| Formula | Space group | System | Theory | Result |
|---|---|---|---|---|
| S2SeZn3 | I-4m2, no. 119 | neutral O interstitial, supercell of 30 atoms | HSE06 | largest displacement of a host atom 0.458 Å |
| Al5Cu | Pmmm, no. 47 | (110) face, 9.0 Å thick | HSE06 | computed band-gap energy 0.00 eV |